First-principles data

r2SCAN on HSE06 geometries predicts that an oxygen–niobium defect pair (O(i)–Nb(Hf)) in monoclinic HfO2 [P21/c] (charge -2, spin 1/2, about C1 symmetry, nucleus: Hf with 7 O at 2.04 to 2.24 Å, 4.14 Å from the atom with the most spin) (remark: hardly checked against measurements for such a metal; the isotropic part lacks core polarization) has an isotropic ¹⁷⁷Hf hyperfine coupling a of 4.52 MHz and an axial ¹⁷⁷Hf hyperfine coupling b (A∥ = a + 2b) of 0.39 MHz.